When tetragonal Pu5AgHg2 (space group I4/mcm) is calculated with r2SCAN meta-GGA, the mean atomic volume is 27.0 Å^3/atom.
When orthorhombic Co2PdAuGe2 (space group Amm2) (double counting: fixed, bands: r2scan, kelvin: 600) is calculated with r2SCAN+DMFT at 600 K with a fixed double counting, the magnetic-ion contribution to the states at the poorer edge of the DMFT gap (0 if there is no gap or a wide band sets it) is 0.00 %.
We ran r2SCAN meta-GGA on monoclinic Mg3Mn2N4 (space group C2/m) and found that its mass density is 4.15 g cm⁻³, its energy relative to competing phases is 24 meV/atom and its cohesive energy per atom is 4.22 eV/atom.
When orthorhombic Mg3In2N4 (space group Pna21) (NSP calculation) is calculated with r2SCAN meta-GGA, the mass density is 4.75 g cm⁻³ and the cohesive energy per atom is 3.74 eV/atom.
We ran r2SCAN meta-GGA on OsSb2O6 (space group P-1) and found that its total magnetic moment per atom is 0.00 μB/atom.
We ran r2SCAN meta-GGA on the tetragonal Fe3CoAl4 (110) surface (space group I4/mmm) and found that its surface formation energy is 2.04 J/m2.
When monoclinic Hf3S5 (space group P21) is calculated with r2SCAN+rVV10, the mass density is 6.99 g cm⁻³, the energy relative to competing phases is 8 meV/atom, the cohesive energy per atom is 6.22 eV/atom and the Fermi-level density of states is 0.40 per eV per atom.
We ran r2SCAN meta-GGA on orthorhombic Ca2Au2O3 (space group Pmm2) (remark: the magnetic order is undecided) and found that its maximum local moment m_max is 0.12 μ_B, its spontaneous magnetization is 0.00 T and its absolute value of the spin polarization at E_F is 20 %.
We ran r2SCAN meta-GGA on Mn4CoSiB2 (space group I4/mcm) and found that its maximum local moment m_max is 2.65 μ_B, its spontaneous magnetization is 1.69 T, its absolute value of the spin polarization at E_F is 4 % and its energetic preference for ferromagnetism over the lowest-lying alternative ordering is 63 meV per magnetic atom.
When cubic CrMn2Pd (space group Fm-3m) is calculated with r2SCAN meta-GGA, the formation energy is -0.23 eV/atom.
We ran r2SCAN meta-GGA on CoNi2Zn (space group Fm-3m) (remark: the magnetic order is undecided) and found that its total magnetic moment per atom is 0.65 μB/atom.
When CsLi2As (space group I41/amd) is calculated with HSE06 hybrid DFT, the calculated electronic band gap is 1.25 eV.